Calculated properties

1. Co7O10 (C2/m): r2SCAN+rVV10 formation energy from the elements -1.25 eV/atom